Computed values

Task: estimate the DFT-r2SCAN result for Fe6NiPt5 (Immm).
Answer: ΔEf -0.30 eV per atom

Q: What does DFT (LDA) give for IrMoNb2 (Fm-3m)?
A: The bulk elastic modulus is 268 GPa.

Task: estimate the PET-MAD-S 1.6 (machine-learned potential) result for Pb6SiSn7 (R3m).
Answer: ΔEf 0.16 eV per atom

Task: estimate the TM result for As4Ca2Ir3 (P4mm) (ε_[001] = +1.5%, uniaxial) (remark: doubtful).
Answer: DOS within ~0.2 eV of EF 0.410 states/eV per atom